DFT results

At the DFT (PBEsol) level, trigonal C6 Si2 Ti1 W3 [P31m] shows a formation energy of 0.31 eV per atom.
According to DFT (PBEsol), Sn4Si7Ge [Cm] has a formation energy of 0.11 eV per atom.
When PbSO3 (phase not stated) is measured, the formation enthalpy is -669.9 kJ/mol (298 K). According to DFT (PBEsol), monoclinic lead(II) sulfite [P2₁/m] has a formation energy of -1.39 eV per atom.
According to r2SCAN meta-GGA, hexagonal Ca1 Pt5 [P6/mmm] has a formation energy of -0.59 eV per atom.
According to SevenNet-0+D3(BJ) (machine-learned potential), orthorhombic lithium thiogermanate [Cmcm] has a formation energy of -1.15 eV per atom.
At the DFT (PBE) level, monoclinic S3 Se2 Te3 Zn8 [Pm] shows a formation energy of -0.62 eV per atom.
At the PET-OMAD-S+D3(BJ) (machine-learned potential) level, monoclinic ordered Mg₀.₃₇₅Zn₀.₆₂₅S [Pm] shows a formation energy of -1.09 eV per atom.
At the PW91 level, an atomically thin sheet of Ge6 S1 Te5 shows a formation energy of -0.06 eV per atom.
According to BLYP, cubic O7 Sb2 Sn2 [Fd3̄m] (remark: doubtful: it includes the strain energy of another functional's geometry) has a formation energy of -1.25 eV per atom.
At the MACE-MPA-0 (machine-learned potential) level, trigonal Ba1 Nb3 O9 Sr2 [P3̄m1] shows a formation energy of -2.91 eV per atom.
At the DFT (PBEsol) level, TaW2N3 [P-62c] (remark: doubtful: it includes the strain energy of another functional's geometry) shows a formation energy of -0.66 eV per atom.
At the PET-MAD-S 1.6 (machine-learned potential) level, monoclinic cesium strontium bromide [Cm] (remark: doubtful) shows a formation energy of -2.39 eV per atom.
Experimentally, SnO2 (P42/mnm) has a formation enthalpy of -1.9956 eV/atom (tetragonal, 298 K). At the revPBE level, rutile stannic oxide [P4₂/mnm] (remark: doubtful: it includes the strain energy of another functional's geometry) shows a formation energy of -1.47 eV per atom.
According to PBE+D3(BJ), CsGaS2-mC16 [C2/c] (remark: doubtful: it includes the strain energy of another functional's geometry) has a formation energy of -1.14 eV per atom.
In the lab, AgGaSe2 (I-42d) shows a formation enthalpy of -239.4 kJ/mol (298 K, EMF). At the DFT (PBE) level, chalcopyrite silver gallium diselenide shows a formation energy of -0.45 eV per atom.
According to DFT (PBE), half-Heusler NiMnSb [F-43m] has a formation energy of -0.21 eV per atom.
According to r2SCAN+rVV10, orthorhombic Sn1 Ti3 [Cmcm] (remark: doubtful: it includes the strain energy of another functional's geometry) has a formation energy of -0.35 eV per atom.
According to DFT (PBE), orthorhombic Al4 Nb1 Ti1 [Amm2] has a formation energy of -0.34 eV per atom.
According to MACE-MPA-0 (machine-learned potential), LiAgH3 [R3c] has a formation energy of 0.00 eV per atom.
According to optB88-vdW, orthorhombic Ag1 Au2 Sn1 [Cmcm] (remark: doubtful: it includes the strain energy of another functional's geometry) has a formation energy of 0.05 eV per atom.
At the DFT (PBEsol) level, trigonal Al3 B1 Ga5 N12 Sc3 [P31m] shows a formation energy of -1.02 eV per atom.
According to MACE-MPA-0 (machine-learned potential), orthorhombic B2 Ni1 Ta1 [Pnma] has a formation energy of -0.65 eV per atom.
According to DFT (PBE), AgIn [C2/m] has a formation energy of 0.02 eV per atom.
At the SevenNet-l3i5 (machine-learned potential) level, trigonal Br2 N2 Nb1 Ta1 [P3m1] (remark: doubtful: it includes the strain energy of another functional's geometry) shows a formation energy of -0.54 eV per atom.
According to DFT (PBE), trigonal Mo1 N2 Ti1 [P3̄m1] (remark: doubtful: it includes the strain energy of another functional's geometry) has a formation energy of -1.17 eV per atom.
At the DFT (PBEsol) level, orthorhombic Ge1 Ni1 Pt1 Si1 [Pmn2₁] shows a formation energy of -0.54 eV per atom.
According to PET-MAD-S 1.6 (machine-learned potential), trigonal Al2 In1 [P3̄m1] has a formation energy of 0.15 eV per atom.
Experimentally, InS (Pnnm) has a formation enthalpy of -138.1 kJ/mol (298.15 K). According to revPBE+D3(BJ), rhombohedral indium monosulfide [R3m] (remark: doubtful: it includes the strain energy of another functional's geometry) has a formation energy of -0.64 eV per atom.
At the revTPSS level, trigonal C1 Mo3 N3 Ti1 [P3m1] (remark: doubtful: it includes the strain energy of another functional's geometry) shows a formation energy of -0.55 eV per atom.
At the DFT (PBEsol) level, orthorhombic scandium aluminate [Imma] shows a formation energy of -3.26 eV per atom.
According to PBE+D3(BJ), rhombohedral ordered Mg₀.₂Zn₀.₈S [R3m] has a formation energy of -1.00 eV per atom.
At the rev-vdW-DF2 level, InBiSb6Te12 [Pm] shows a formation energy of -0.15 eV per atom.